formula & system & functional & remark & reacting Ru-N distance at the transition state [Å] & reacting Ru-C distance at the transition state [Å] \\
\hline
pristine Cu(111) & reaction [C2H2N3]* + Ru(tmm)(CO)3 → [C2H2N3]Ru(tmm)(CO)2* + CO (Ru(tmm)(CO)3 = tricarbonyl(trimethylenemethane)ruthenium) at a full inhibitor layer of 1,2,4-triazole (bound by triazole → C2H2N3* + ½ H2; 5.4 per nm²), less one molecule per cell,, 1.48 nm² supercell & r²SCAN+rVV10 & a spectator ligand has slipped on or left its metal; an unconfirmed saddle; its electronic state is in doubt & 2.21 & 2.48 \\
bare Ru(0001) & reaction [C6H5FN]* + Ru(tmm)(CO)3 → [C6H5FN]Ru(tmm)(CO)2* + CO (Ru(tmm)(CO)3 = tricarbonyl(trimethylenemethane)ruthenium) at a full inhibitor layer of FC6H4NH2 (bound by FC6H4NH2 → C6H5NF* + ½ H2; 2.5 per nm²), 1.57 nm² cell & r²SCAN+rVV10 & an unconfirmed saddle & 2.85 & 2.67 \\
dehydrated a-SiO₂ (1.4 free OH nm⁻², strained and exposed Si) & reaction [C2H6N]* + Ru(tmm)(CO)3 → [C2H6N]Ru(tmm)(CO)2* + CO (Ru(tmm)(CO)3 = tricarbonyl(trimethylenemethane)ruthenium) at a full inhibitor layer of (dimethylamino)trimethylsilane (bound by SiMe3(NMe2) → SiC3H9* + C2H6N*; 0.7 per nm²), 1.45 nm² supercell & r²SCAN+rVV10 & an unconfirmed saddle; one patch of a glass that a learned potential made; the slab has a lower form & 4.25 & 2.93 \\
a-Si₃N₄ with an areal density of 4.3 per nm² for NH₂ and 4.3 per nm² for NH & reaction Ru(tmm)(CO)3 → Ru(tmm)(CO)2* + CO (Ru(tmm)(CO)3 = tricarbonyl(trimethylenemethane)ruthenium) at a full inhibitor layer of 1,2-ethanedithiol (bound by ethanedithiol + NH2* → C2H5S2* + NH3; 3.4 per nm²), 1.16 nm² supercell & r²SCAN+rVV10 & one patch of a glass that a learned potential made; the reference layer relaxed to a lower form; the slab has a lower form & 3.23 & 2.97 \\